Compound; Symmetry; Method; Formation energy [eV per atom]; measured
K2TlCdCl5 (potassium thallium cadmium chloride); Immm, #71; r2SCAN+rVV10; -1.73; -
NaLiThF6 (sodium lithium thorium fluoride); P42nm, #102; r2SCAN; -3.75; -
C16H14Cl2O2; P-1, #2; r2SCAN+rVV10; -0.14; -
LiYb2Fe2N3 (lithium ytterbium iron nitride); C2/c, #15; r2SCAN; -0.86; -
Rb2TaBr4F2; C2/m; r2SCAN+rVV10; -2.14; -
Zr2Ni3In5 intermetallic; Cmc21, #36; r2SCAN; -0.31; -
Ce4PuN5 (cerium plutonium nitride); I4/mmm, #139; r2SCAN; -1.66; -
TlCu2SeS2; Cc, #9; r2SCAN; -0.30; -
Sr3Pt2Au intermetallic; Cmmm, #65; r2SCAN; -0.81; -
CaAg4Ga2; R-3m; r2SCAN; -0.16; -
FeVO4 (iron vanadium oxide); I-4, #82; r2SCAN+U; -2.01; FeVO4 (P-1): formation enthalpy = -277.72 kcal/mol (298 K)
C19H17BrO2; P21; r2SCAN+rVV10; -0.11; -
MnPt12In3 intermetallic; P4/mmm, #123; r2SCAN; -0.45; -
Hf2Pt3; Cmcm; r2SCAN; -1.18; -
Pd6AlBi intermetallic; P4/mmm, #123; r2SCAN; -0.44; -
TaNiSe5 (tantalum nickel selenide); Cmcm, #63; r2SCAN+rVV10; -0.58; -
Hf4FeCu; P4/mmm; r2SCAN; -0.07; -
Zr2CoCuGe2 (zirconium cobalt copper germanide); P3m1, #156; r2SCAN; -0.65; -
La2Au4Ga3Sn; P-4m2; r2SCAN; -0.73; -
C6H16N4O6; P21/c, #14; r2SCAN+rVV10; -0.33; -
K3Mn2Br2Cl5; I4/mmm, #139; r2SCAN+U+rVV10; -1.87; -
Sr3O2I2; C2/m; r2SCAN+rVV10; -2.55; -
La4GeAs2Se; P2/m, #10; r2SCAN+rVV10; -1.76; -
Pd8As2Te; C2/m; r2SCAN; -0.34; -
ZrNiAs (zirconium nickel arsenide); P63/mmc, #194; r2SCAN; -0.96; -
RaAgF6 (radium silver fluoride); R-3m, #166; r2SCAN; -2.22; -
Li2S2 (lithium sulfide); P42/mnm, #136; r2SCAN; -1.08; -
Cs3ReF8 (cesium rhenium fluoride); P63mc, #186; r2SCAN; -2.80; -
CaCo(SeO4)2; R-3, #148; r2SCAN+U; -1.37; -
BaSrIn2Sn2 intermetallic; P63/mmc, #194; r2SCAN; -0.68; -
LiLa2AgO2Se2; P-4m2; r2SCAN; -2.45; -
Hf4GeC2S; P-6m2, #187; r2SCAN; -1.18; -